Calculated properties

* ordered Sn0.5Ge0.5Se2 (101) in P-42c, film thickness 10.1 Å: HSE06 hybrid DFT mean nearest-neighbour distance 2.402 Å, film thickness (nucleus to nucleus) 9.933 Å, separation of the closest pair of atoms 2.352 Å
* Ga4P3As in Cc, N substituting for P (site 1 of 3), 1 in 12: r2SCAN meta-GGA a 7.684 Å, length of lattice vector b 13.31 Å, cell parameter along the c axis 7.394 Å, doped-site bond distance d_avg, averaged over the 4 nearest neighbours 2.084 Å, ΔV_atom/V_atom -3.123 %
* Cd3Hg3S5Se in P1: HSE06 hybrid DFT calculated largest eigenvalue gap in the neighborhood of the Fermi level 1.042 eV, calculated HOMO-LUMO energy gap ΔE_HL 1.042 eV
* Mo2GaC in R3m, silicon incorporated on the carbon sublattice (Si_C), 1 of 7 replaced: DFT-LDA density of states within about 0.4 eV of the Fermi energy 0.561 states/eV per atom
* La3Pd3Ag3Al5Ga in Cm, near pair: r2SCAN meta-GGA density of states within about 0.4 eV of the Fermi energy 0.606 states/eV per atom, pairwise interaction energy ΔE_int (positive = repulsive) 0.010 eV
* Ti2WCu4Al (010) in P21/m, film thickness 5.0 Å: DFT (PBEsol) (remark: doubtful: the average over energy may be far from the value at the Fermi level itself, and can even change the other way) density of states within about 0.2 eV of the Fermi energy 0.852 states/eV per atom
* InVO4-I, aluminum incorporated on the indium sublattice (Al_In) (site 1 of 2), 1 of 4 replaced: DSH calculated largest eigenvalue gap in the neighborhood of the Fermi level 6.048 eV, calculated HOMO-LUMO energy gap ΔE_HL 6.048 eV
* Au2Al (001) in Pnma, film thickness 17.7 Å: HSE06 hybrid DFT (remark: doubtful: it includes the strain energy of another functional's geometry) surface energy σ 1.25 J/m²
* YCuSb2 (100) in P4/nmm, film thickness 6.4 Å: TASK density of states within about 0.2 eV of the Fermi energy 0.386 states/eV per atom
* ordered InTe0.5Se0.5 in P3m1, neutral selenium vacancy (V_Se) (site 1 of 2), 32-atom simulation cell, with respect to the elemental phases: PET-MAD-S 1.6+D3(BJ) (machine-learned potential) E_form 3.07 eV
* NiAl2O4 spinel, cobalt incorporated on the nickel sublattice (Co_Ni), 25% Co doping: DFT (PBEsol) spin polarization ratio near the Fermi energy -99.94 %, total magnetic moment per cell 9 μB, maximum atom-resolved spin moment 2.477 μB
* Nb7Rh6 in R-3m: SevenNet-0 (machine-learned potential) elastic constant C44 24.02 GPa, ν_H 0.420, speed of sound (longitudinal, polycrystalline) 5.009 km/s, v_t (polycrystal) 1.863 km/s, Θ_D (elastic) 247.3 K
* delafossite CuInO2 in R-3m: PBEsol+D3(BJ) calculated largest eigenvalue gap in the neighborhood of the Fermi level 0.390 eV, calculated HOMO-LUMO energy gap ΔE_HL 0.390 eV
* Sc2ZrPd3 in P4/mmm: DFT (PBEsol) V/N 17.5 Å3/atom
* Sc2W2C3 (001) in C2/m, film thickness 10.3 Å: HSE12 calculated band gap E_g 0.00 eV
* RhIn5 in I4/mcm, neutral interstitial rhodium (Rh_i), 24-site supercell, μ_In at the In-rich limit: r²SCAN-L (remark: doubtful: it includes the strain energy of another functional's geometry) E_form 0.56 eV
* CaZn2GaAl in I-4m2, Cd substituting for Zn, 1 in 10: HISS density of states within about 0.4 eV of the Fermi energy 0.284 states/eV per atom
* EuZn2Sn2 in P4/nmm, neutral Eu-on-Zn antisite (5-fold site), 30-atom cell, from the pure elements: PET-OMat-S (machine-learned potential) E_form 1.17 eV
* BaSr3Zr4O12 in Pm, lanthanum incorporated on the zirconium sublattice (La_Zr) (site 1 of 2), 1 of 8 replaced: r²SCAN+D3(BJ)-ATM (remark: doubtful: it includes the strain energy of another functional's geometry) energy of substitution 4.62 eV
* Ca2BiAs (110) in P4/mmm, film thickness 7.5 Å: DFT (PBEsol) density of states within about 0.2 eV of the Fermi energy 0.628 states/eV per atom
* Sc2IrO6 in P42/mnm: vdW-DF-cx density of states within about 0.4 eV of the Fermi energy 0.592 states/eV per atom
* Au3Cu2 (001) in Immm, film thickness 22.5 Å: r2SCAN meta-GGA mean nearest-neighbour distance 2.666 Å, film thickness (nucleus to nucleus) 21.17 Å, separation of the closest pair of atoms 2.647 Å
* FeNi7 in I4/mmm: DFT (PBEsol) (remark: doubtful: the average over energy may be far from the value at the Fermi level itself, and can even change the other way) spin polarization ratio near the Fermi energy -58.21 %
* Cd2ZnSe3 (010) in Imm2, film thickness 12.6 Å: DFT-LDA ionization energy 5.67 eV
* Ba2MgBi2 (100) in Cmc21, film thickness 9.9 Å: PET-MAD-S 1.6 (machine-learned potential) surface energy σ 0.65 J/m²
* stannite-type Cu2ZnSnS4, hafnium incorporated on the copper sublattice (Hf_Cu), 1 of 10 replaced: DFT-LDA calculated HOMO-LUMO energy gap ΔE_HL 0.000 eV
* CsRb3Cd2Pb2 in Pm: evGW0@r²SCAN calculated band gap E_g 0.68 eV
* Ca2Pd6Ga (001) in C2/m, film thickness 11.7 Å: DFT-LDA work function 5.26 eV
* ScPd14Zn in P4/mmm, neutral boron interstitial (B_i), periodic cell with 32 atoms: r2SCAN meta-GGA density of states within about 0.4 eV of the Fermi energy 0.884 states/eV per atom
* Nb2Co3Cu in Ama2, (110) surface, 8.5 Å film: HSE12s calculated band gap E_g 0.00 eV
* MnFe3Co2 (010) in Cmmm, film thickness 6.0 Å: DFT (PBEsol) magnetic moment 2.02 μB/atom
* Zr3Pt2PdZn3 in P31m: HSE03 density of states within about 0.4 eV of the Fermi energy 0.541 states/eV per atom